DFT results

CHGNet 0.3.0 (machine-learned potential) predicts that the (0 1 0) O6Sr2WZn surface (space group P2_1/c) (8.4 Å slab) has a surface energy of 0.9 J/m2.
AM05 gives the (10-10) In5Mg surface (space group P-62m) (15.1 Å slab) (remark: doubtful: it includes the strain energy of another functional's geometry) a surface energy of 0.4 J/m2.
PBE gives the (1 0 1) CuAl2-type NiTa2 surface (space group I4/mcm) (9.6 Å slab) a surface energy of 2.7 J/m2.
PW91 predicts that the (1 1 0) Al2CuNi surface (space group P4/mmm) (6.2 Å slab) (remark: doubtful: it includes the strain energy of another functional's geometry) has a surface energy of 1.2 J/m2.
PBEsol gives the (1 1 0) Heusler Co2GaMn surface (space group Fm-3m) (6.0 Å slab) a surface energy of 2.4 J/m2.
LDA predicts that the (0 1 0) CoGe2Ni surface (space group Pmc2_1) (5.9 Å slab) (remark: doubtful: it includes the strain energy of another functional's geometry) has a surface energy of 2.3 J/m2.
r²SCAN predicts that the (10-10) Al5Mo surface (space group P6_322) (12.8 Å slab) (remark: doubtful: it includes the strain energy of another functional's geometry) has a surface energy of 2.1 J/m2.
PBEsol predicts that the (0 1 0) CoHf2Ni3Si4 surface (space group Cm) (5.6 Å slab) (remark: doubtful: the cell's symmetry or starting geometry may have kept it from a lower structure) has a surface energy of 2.6 J/m2.
PBE gives the (0 0 1) B27-BTi surface (6.8 Å slab) (remark: doubtful: it includes the strain energy of another functional's geometry) a surface energy of 3.3 J/m2.
MACE-MPA-0 (machine-learned potential) gives the (11-20) NaSbSeTe surface (space group R3m) (8.4 Å slab) a surface energy of 0.2 J/m2.
PBE predicts that the (010) surface of Fe2Ni3Al5 (space group C2/m) (7.9 Å film) (remark: doubtful: it includes the strain energy of another functional's geometry) has a surface energy of 2.0 J/m2.
PBE predicts that the (110) surface of rock-salt BaS (space group Fm-3m) (6.8 Å film) has a surface energy of 0.7 J/m2.
PBE predicts that the (1 0 0) MnP-type NiSi surface (space group Pnma) (15.3 Å slab) has a surface energy of 2.1 J/m2.
MACE-MPA-0 (machine-learned potential) gives the (110) surface of WMoN (space group P2/m) (7.4 Å film) a surface energy of 1.8 J/m2.
LDA gives the (0 1 0) Al5As3InP3 surface (space group Cm) (6.0 Å slab) (remark: doubtful: it includes the strain energy of another functional's geometry) a surface energy of 1.0 J/m2.
MACE-MPA-0 (machine-learned potential) gives the (11-20) surface of HfZrNbN3 (space group P3m1) (8.0 Å film) a surface energy of 2.2 J/m2.
PBE gives the (1 0 0) B4Y surface (space group P4/mbm) (10.6 Å slab) a surface energy of 2.5 J/m2.
PBEsol gives the (0 1 0) GaInN2 surface (space group Pmc2_1) (17.7 Å slab) (remark: doubtful: it includes the strain energy of another functional's geometry) a surface energy of 1.5 J/m2.
PBEsol gives the (1 0 0) NiPdSi2 surface (space group Pmn2_1) (5.1 Å slab) a surface energy of 1.7 J/m2.
r²SCAN gives the (11-20) CoFe surface (space group P-6m2) (5.0 Å slab) (remark: doubtful: it includes the strain energy of another functional's geometry) a surface energy of 2.0 J/m2.
PET-MAD-S 1.6 (machine-learned potential) predicts that the (1 1 0) Pt4Ru surface (space group I4/mmm) (7.8 Å slab) has a surface energy of 2.1 J/m2.
PET-OMat-S (machine-learned potential) predicts that the (001) surface of HfZrN2 (space group I41/amd) (4.6 Å film) has a surface energy of 1.2 J/m2.
PBE gives the (100) surface of NbMo5 (space group P2/m) (11.0 Å film) a surface energy of 3.1 J/m2.
MACE-MPA-0 (machine-learned potential) predicts that the (001) surface of NiNbO4 (space group P2/c) (9.9 Å film) has a surface energy of 1.0 J/m2.